{"compound": "(10-11) rhombohedral Ba3Lu4O9 surface", "space_group": "R3, No. 146", "system": "outermost layer 2 O, subsurface Ba, from the bulk band edges", "method": "DFT (r2SCAN)", "ionisation energy [eV]": 5.49}
{"compound": "(100) orthorhombic NaCdVO4 surface", "space_group": "Cmcm, No. 63", "system": "outermost layer O, subsurface NaCdVO2, from the bulk band edges", "method": "DFT (r2SCAN)", "ionisation energy [eV]": 6.83}